At the PBEsol ΔSCF on r²SCAN+rVV10 geometries level, an O atom (bonded to C, and to Ti of the surface) of intact adsorbed CoCp(CO)2 on pristine (101) facet of anatase TiO₂ (surface coverage 0.86 nm⁻²) (remark: its lab check passed, but had no case like this) shows an EB(O 1s) (adsorbate-free surface E_vac = 0, calibrated to one experimental line) of 538.89 eV and an O 1s core-level shift with respect to the substrate line of 3.22 eV.

At the r²SCAN ΔSCF on r²SCAN+rVV10 geometries level, an O atom (bonded to C, and to Hf of the surface) of intact adsorbed acetic acid on hydroxylated m-HfO₂(1̄11) surface with terminal OH, bridging OH and H₂O coverages of 2.3, 2.3 and 2.3 nm⁻² (surface coverage 0.76 nm⁻²) (remark: its lab check passed, but had no case like this; at best metastable, as a reacted form is lower) shows an EB(O 1s) (adsorbate-free surface E_vac = 0, calibrated to one experimental line) of 537.45 eV, an O 1s core-level shift with respect to the substrate line of 2.71 eV, an initial-state component of the O 1s binding energy shift with respect to the substrate line of 1.50 eV and an O 1s core-level shift from the substrate line (final-state part only) of 1.21 eV.

At the PBEsol ΔSCF on r²SCAN+rVV10 geometries level, a surface O atom (bonded to H and Si, and to Mn of the adsorbate; donating an H bond to O; 0.3 Å below the adsorbate-free surface's top heavy atom) beside the adsorbed product of the step O-H* + Mn(MeCp)(CO)3 → O-Mn(CO)3* + MeCpH on hydroxylated α-cristobalite SiO₂(101) (single silanols, 4.9 OH/nm²) (surface coverage 0.61 nm⁻²) (remark: its lab check passed, but had no case like this; the product may have lower forms) shows an EB(O 1s) (adsorbate-free surface E_vac = 0, calibrated to one experimental line) of 538.64 eV and an O 1s core-level shift with respect to the substrate line of 0.70 eV.

At the PBEsol ΔSCF on r²SCAN+rVV10 geometries level, a surface O atom (bonded to 2 Ga, and to Al of the adsorbate; 0.4 Å above the adsorbate-free surface's top heavy atom) beside reacted AlEt3 (split into C4H10Al (on Ga and O) and C2H5 (on Ga)) on β-Ga₂O₃ (010) surface without adsorbates (surface coverage 0.73 nm⁻²) (remark: its lab check passed, but had no case like this; the surface is metastable, as it has a lower form; other products may be lower) shows an EB(O 1s) (adsorbate-free surface E_vac = 0, calibrated to one experimental line) of 537.75 eV and an O 1s core-level shift with respect to the substrate line of 1.33 eV.

According to PBEsol ΔSCF on r²SCAN+rVV10 geometries, an O atom (in C5HF6O2; bonded to C, and to Ga of the surface; O-C 1.38 Å, O-surface Ga 1.89 Å) of reacted hexafluoroacetylacetone (enol) (split into C5HF6O2 (on Ga and N) and H (on N)) on clean (101̄0) surface of GaN (surface coverage 1.01 nm⁻²) (remark: its lab check passed, but had no case like this; other products may be lower) has an EB(O 1s) (adsorbate-free surface E_vac = 0, calibrated to one experimental line) of 535.91 eV.

At the HSE06 ΔSCF on r²SCAN+rVV10 geometries level, an O atom (in C2H3O2; bonded to C, and to In of the surface; accepting an H bond from O) of reacted acetic acid (split into C2H3O2 (on In) and H (on O)) on hydroxyl-terminated bixbyite In₂O₃(111) with 3.4 bridging OH groups per square nanometer (surface coverage 0.56 nm⁻²) (remark: other products may be lower) shows an EB(O 1s) (adsorbate-free surface E_vac = 0, calibrated to one experimental line) of 536.34 eV and an O 1s core-level shift with respect to the substrate line of 2.52 eV.

According to HSE06 ΔSCF on r²SCAN+rVV10 geometries, a surface O atom (bonded to 2 H and Al; donating 2 H bonds to O; level with the adsorbate-free surface's top heavy atom) beside reacted WF6 (turned into F6OW (with O from the slab, on Al)) on AlN(10-10), with one OH on each top Al and one H on each top N (coverage 1.08 per nm²) (remark: its lab check passed, but had no case like this; the surface is metastable, as it has a lower form; other products may be lower) has an EB(O 1s) (adsorbate-free surface E_vac = 0, calibrated to one experimental line) of 538.95 eV.

At the r²SCAN ΔSCF on r²SCAN+rVV10 geometries level, a surface O atom (bonded to H and 2 Zn; 1.9 Å below the adsorbate-free surface's top heavy atom) beside reacted hexafluoroacetylacetone (enol) (split into C5HF6O2 (on Zn) and H (on O)) on wurtzite ZnO(101̄0) bearing 11.9 F per nm² after fluorination (surface coverage 0.75 nm⁻²) (remark: its lab check passed, but had no case like this; the surface is metastable, as it has a lower form; other products may be lower) shows an EB(O 1s) (adsorbate-free surface E_vac = 0, calibrated to one experimental line) of 538.78 eV, an O 1s core-level shift with respect to the substrate line of 1.61 eV, an initial-state component of the O 1s binding energy shift with respect to the substrate line of 0.62 eV and an O 1s core-level shift from the substrate line (final-state part only) of 0.99 eV.

According to r²SCAN ΔSCF on r²SCAN+rVV10 geometries, an O atom (bonded to C, and to Zr of the surface) of intact adsorbed acetone on hydroxylated monoclinic ZrO₂(1̄11) surface (4.5 bridging OH/nm²) (surface coverage 0.75 nm⁻²) (remark: its lab check passed, but had no case like this; a bond of the surface opens) has an EB(O 1s) (adsorbate-free surface E_vac = 0, calibrated to one experimental line) of 535.27 eV, an O 1s core-level shift with respect to the substrate line of 0.61 eV, an initial-state component of the O 1s binding energy shift with respect to the substrate line of -0.10 eV and an O 1s core-level shift from the substrate line (final-state part only) of 0.71 eV.

According to HSE06 ΔSCF on r²SCAN+rVV10 geometries, an O atom (in C2H3O2; bonded to C, and to La of the surface; accepting an H bond from O; one of 2 alike) of reacted acetic acid (split into C2H3O2 (on La) and H (on O)) on La₂O₃(0001) (hexagonal, hydroxylated, 10.0 OH/nm²) (surface coverage 0.83 nm⁻²) (remark: its lab check passed, but had no case like this; one of several forms of this termination; the surface is metastable, as it has a lower form; other products may be lower; a little less sure, as it converged slowly) has an EB(O 1s) (adsorbate-free surface E_vac = 0, calibrated to one experimental line) of 535.31 eV.

According to HSE06 ΔSCF on r²SCAN+rVV10 geometries, a surface O atom (bonded to H and 2 Al, and to Al of the adsorbate; donating 2 H bonds to O; 0.1 Å above the adsorbate-free surface's top heavy atom) beside intact adsorbed Al(OiPr)3 on hydroxyl-covered (0001) face of alpha-Al₂O₃ bearing 15.3 bridged OH groups per square nanometre (surface coverage 0.73 nm⁻²) (remark: its lab check passed, but had no case like this) has an EB(O 1s) (adsorbate-free surface E_vac = 0, calibrated to one experimental line) of 536.69 eV and an O 1s core-level shift with respect to the substrate line of 2.53 eV.

According to r²SCAN ΔSCF on r²SCAN+rVV10 geometries, an O atom (in C6MoO5; bonded to C; one of 4 alike) of reacted Mo(CO)6 (split into C6MoO5 (on Si and Ti) and O (on Si and Ti)) on clean C54 TiSi₂(001) surface (surface coverage 0.64 nm⁻²) (remark: its lab check passed, but had no case like this; the thin slab distorts; the surface is metastable, as it has a lower form; other products may be lower) has an O 1s binding energy (referenced to the Fermi level, calibrated to one measured line) of 532.55 eV.

According to r²SCAN ΔSCF on r²SCAN+rVV10 geometries, an O atom (in a molecule with no bond to the surface; bonded to H and C; donating an H bond to O) of intact adsorbed CF3COOH on Si(100)-(2×1), with one OH and one H on each dimer, and every OH on the same side of the row (coverage 0.85 per nm²) (remark: the surface is metastable, as it has a lower form; at best metastable, as a reacted form is lower; less sure, as electrons probably drifted into a level that the hole pulls down) has an EB(O 1s) (adsorbate-free surface E_vac = 0, calibrated to one experimental line) of 538.61 eV.